DFT results

Formula  Functional  Remark  Result
Mo Σ5(310) GB + C_i (site 1) + Cl_Mo (loose site)  r2SCAN  -  grain boundary segregation energy per defect -2.11 eV; grain boundary energy per unit area -2.46 J m-2; GB expansion e$_{GB}$ 1.52 angstrom; specific resistance AR 1.692 fΩ m²
gallium impurity occupying silicon site 10, surrounded by 5 Pt, in an amorphous Pt$_{0.50}$Si$_{0.50}$ contact layer on silicon (sample 3)  a tunnelling model on r²SCAN (VASP, relaxed)  -  log₁₀ of the contact resistance-area product in Ω·cm² -9.24
amorphous Ti$_{0.62}$(Si,Ge)0.38 contact to Si$_{0.5}$Ge$_{0.5}$ with S replacing Ge at film site 10 (neighbors: 8 Ti + 1 Si, sample 1)  a tunnelling model on HSE06 + SOC  -  log₁₀ of the contact resistance-area product in Ω·cm² -8.65
oxygen adlayer on a Re(ML)/Re/Ta(110) stack subjected to -4.9% strain  PET-MAD (a learned potential)  -  E$_{ads}$(O) at 1/4 ML -4.69 eV; E$_{ads}$(O) from 1/4 to 1/2 ML -4.48 eV; adsorption energy of oxygen on increasing the coverage from 1/2 to 1 ML -3.80 eV; out-of-plane O vibration frequency at 1/4 monolayer 524 cm⁻¹
Rh Σ3(111) grain boundary with S substituted at the loose site and P at the tight site (2× supercell)  PET-MAD (a learned potential)  -  grain boundary segregation energy per defect -1.14 eV; grain boundary energy per unit area -2.86 J m-2; GB expansion e$_{GB}$ 1.90 angstrom
S hop via O-Si⁴⁺-O (Si(001)/SiO$_{2}$ interface, model B, around site 21, ∠Si-O-Si 150°/141°, strain ε = +5.0%)  PET-MAD (a learned potential)  -  site energy difference (final site minus initial site) -0.551 eV; migration barrier 1.35 eV
oxygen adsorbed on a single atomic layer of rhenium on titanium (0001) subjected to +2% strain  PET-MAD (a learned potential)  -  E$_{ads}$(O) at 1/4 ML -6.08 eV; E$_{ads}$(O) from 1/4 to 1/2 ML -4.79 eV; adsorption energy of oxygen on increasing the coverage from 1/2 to 1 ML -3.24 eV; out-of-plane O vibration frequency at 1/4 monolayer 389 cm⁻¹
Mo Σ5(310) grain boundary with substitutional O at the loose site in a 3-fold supercell  PET-MAD (a learned potential)  -  grain boundary segregation energy per defect 0.244 eV; GB expansion e$_{GB}$ 0.494 angstrom
Al hopping along Si⁴⁺-O-Si⁴⁺ in amorphous SiO2, model B (across 27: Si-O-Si 137°)  PET-MAD (a learned potential)  -  formation energy referenced to the atom in crystalline Si 1.68 eV; site energy difference (final site minus initial site) -0.139 eV
Σ13 coincidence site lattice boundary on the (134) plane in iridium  PET-MAD (a learned potential)  -  grain boundary energy per unit area 1.69 J m-2; GB expansion e$_{GB}$ 0.338 angstrom
O hopping along NH(for O)-Si⁴⁺-CH2(for O) in amorphous SiO2, model A (around 116: Si-O-Si 154° and 141°)  PET-MAD (a learned potential)  -  site energy difference (final site minus initial site) -1.82 eV; migration barrier 2.66 eV
Ga hopping along Si⁰-Si³⁺-O at a rough Si(001)/SiO2 interface (entry 2: Si-Si 2.27 Å, Si-O-Si 124°) with charge +1  HSE06 (VASP, on a learned potential's structure)  -  E$_{form}$ vs. the atom in crystalline Si and a host of equal charge -1.16 eV; site energy difference (final site minus initial site) 3.68 eV
Σ13(510) grain boundary in W with substitutional F at the loose site  PET-MAD (a learned potential)  -  grain boundary segregation energy per defect -2.83 eV; GB expansion e$_{GB}$ 1.10 angstrom
oxygen adsorbed on a single atomic layer of scandium on zirconium (0001) subjected to +2.2% strain  r²SCAN (our DFT code)  -  E$_{ads}$(O) at 1/4 ML -6.54 eV; ΔΦ at 1/4 ML -0.07 eV
(11-22) grain boundary in Ru with S at interstitial site 1 and vacancies at both the expanded site and the compressed site  PET-MAD (a learned potential)  -  grain boundary segregation energy per defect -1.01 eV; grain boundary energy per unit area 1.54 J m-2; GB expansion e$_{GB}$ 1.15 angstrom
O-covered Nb(110) under a strain of +0.8%  PET-MAD (a learned potential)  -  E$_{ads}$(O) at 1/4 ML -5.85 eV; E$_{ads}$(O) from 1/4 to 1/2 ML -5.70 eV; adsorption energy of oxygen on increasing the coverage from 1/2 to 1 ML -5.19 eV; out-of-plane O vibration frequency at 1/4 monolayer 480 cm⁻¹
O/Pt(111) (30 L O$_{2}$ at 700 K)  kinetic Monte Carlo on the mean of r²SCAN and BEEF-vdW  a saddle wasn't confirmed  Θ(O) 0.005 ML
Se for Si in the film (site 36, with 5 Ti, 2 Ge and 1 Si as neighbours) at a contact of amorphous Ti0.50(Si,Ge)0.50 on Si0.5Ge0.5, wide sample 10  PET-MAD (a learned potential, unrelaxed)  -  segregation energy E$_{seg}$ from the bulk -1.39 eV
silicon hopping via Si(I)–Si(I)–O at the boundary between Si(111) and SiO$_{2}$ (structure A, entry 16 with a 2.30 Å Si–Si bond and a 135° Si–O–Si angle)  PET-MAD (a learned potential)  -  formation energy referenced to the atom in crystalline Si 3.53 eV; migration barrier 0.165 eV
oxygen on a monolayer of Re on Pd on Pt(111)  PET-MAD (a learned potential)  -  E$_{ads}$(O) at 1/4 ML -4.81 eV; E$_{ads}$(O) from 1/4 to 1/2 ML -4.53 eV; adsorption energy of oxygen on increasing the coverage from 1/2 to 1 ML -3.89 eV; out-of-plane O vibration frequency at 1/4 monolayer 492 cm⁻¹
Al for Si in the film (site 6, with 5 Ti and 3 Si as neighbours) at a contact of amorphous Ti0.33Si0.67 on Si, sample 1  r²SCAN (VASP, relaxed)  -  segregation energy E$_{seg}$ from the bulk -1.03 eV; change in electron Schottky barrier height -0.0133 eV; volume change on adding the dopant 6.08 Å^3
oxygen adsorbed on a single atomic layer of zinc on iridium (111) subjected to -4% strain  PET-MAD (a learned potential)  -  E$_{ads}$(O) at 1/4 ML -2.84 eV; E$_{ads}$(O) from 1/4 to 1/2 ML -2.35 eV; adsorption energy of oxygen on increasing the coverage from 1/2 to 1 ML 0.172 eV; out-of-plane O vibration frequency at 1/4 monolayer 439 cm⁻¹
C-doped Ru (20-21) GB (interstitial site 1)  LDA (SIESTA, on a learned potential's structure, single-ζ)  -  specific resistance AR 0.5137 fΩ m²
oxygen on Cu(111) at +3% strain  BEEF-vdW (VASP)  -  E$_{ads}$(O) at 1/4 ML -1.49 eV; E$_{ads}$(O) from 1/4 to 1/2 ML -0.32 eV; adsorption energy of oxygen on increasing the coverage from 1/2 to 1 ML 0.965 eV; ΔΦ at 1/4 ML 1.11 eV; out-of-plane O vibration frequency at 1/4 monolayer 414 cm⁻¹